Computed values

| crystal | case | theory | remark | energy relative to the bulk wurtzite (P63mc) phase and free H2O at 0 K [meV per cation] | energy of the crystal that it was cut from relative to the bulk wurtzite (P63mc) phase [meV per cation] |
|---|---|---|---|---|---|
| a free-standing (110) film of 10 cation layers cut from rock salt (Fm-3m) ZnO | 2×2 cell, with 3 H2O taken up on each face per 51 Å² cell | one-shot HSE06 on r²SCAN+rVV10 orbitals and geometries | not checked against measurements | 255.2 | 256.7 |